Simulation summary

* ordered PbSe0.25Te0.75 (P4/mmm), +3% biaxial strain in the (110) plane, other dimensions held: HSE06 mean distance to the nearest neighbour 3.210 Å, shortest distance from Pb to its first shell of neighbours 3.192 Å, longest distance from Pb to its first shell of neighbours 3.443 Å
* HfTiMnAu (P4mm), on the lattice of HfTiMnNi: r²SCAN mean distance to the nearest neighbour 2.591 Å, mean distance from the Au site to its 14 nearest neighbours 2.879 Å
* LaHg3Al (I4mm), on the lattice of LaZn3Al: r²SCAN mean distance to the nearest neighbour 2.588 Å, mean distance from the Hg site to its first shell of neighbours 2.626 Å
* Sc4TiO4 (I4/m), on the lattice of Sc4TiN4: r²SCAN mean distance to the nearest neighbour 2.213 Å, mean distance from the O site to its 6 nearest neighbours 2.230 Å
* La4P3Se (I4/mmm), on the lattice of Y4P3Se: r²SCAN mean distance to the nearest neighbour 2.830 Å, mean distance from the La site to its 6 nearest neighbours 2.848 Å
* yttrium tantalate (YTaO4) (Cmc2_1), on the lattice of LaTaO4: HSE06 mean distance to the nearest neighbour 2.009 Å, mean distance from the Y site to its 9 nearest neighbours 2.612 Å
* SrMgZnAl2 (I-4m2), on the lattice of SrMgZnGa2: r²SCAN mean distance to the nearest neighbour 2.775 Å, mean distance from the Al site to its 5 nearest neighbours 2.661 Å
* AuGeTe4 (C2/m), +2.4% biaxial strain in the (010) plane, other dimensions held: PBEsol mean distance to the nearest neighbour 2.836 Å
* Ge3S2SeTe3 (R3), on the lattice of Hf3S2SeTe3: rVV10 mean distance to the nearest neighbour 2.585 Å, mean distance from the Ge site to its 6 nearest neighbours 2.911 Å
* CsYS2 (R-3m), on the lattice of CsLaS2: r²SCAN mean distance to the nearest neighbour 3.060 Å, mean distance from the Y site to its 6 nearest neighbours 2.866 Å
* CdI2-type nickel dioxide, +3.6% shear strain between [1-100] and [0001]: HSE06+D3 mean distance to the nearest neighbour 1.846 Å, shortest distance from O to its first shell of neighbours 1.846 Å, longest distance from O to its first shell of neighbours 1.847 Å
* ordered In0.8Ga0.2As (Imm2), -3% uniaxial strain along [100], other dimensions held: r²SCAN mean distance to the nearest neighbour 2.542 Å, shortest distance from As to its first shell of neighbours 2.447 Å, longest distance from As to its first shell of neighbours 2.632 Å
* Cu2Sc2STe3 (C2), +1.5% biaxial strain in the (100) plane, other dimensions held: r²SCAN mean distance to the nearest neighbour 2.473 Å, shortest distance from S to its first shell of neighbours 2.266 Å, longest distance from S to its first shell of neighbours 2.444 Å
* LiZrPtGa (F-43m), +4.5% biaxial strain in the (001) plane, other dimensions held: r²SCAN mean distance to the nearest neighbour 2.814 Å, shortest distance from Zr to its first shell of neighbours 2.814 Å, longest distance from Zr to its first shell of neighbours 2.814 Å
* ordered Sc0.5Ga0.5N (R-3m), on the lattice of ScInN2: PBEsol mean distance to the nearest neighbour 2.272 Å, mean distance from the Ga site to its 6 nearest neighbours 2.260 Å
* Li2O (P42/mnm), +1.5% uniaxial strain along [100], other dimensions held: PBEsol mean distance to the nearest neighbour 1.903 Å, shortest distance from O to its first shell of neighbours 1.903 Å, longest distance from O to its first shell of neighbours 1.914 Å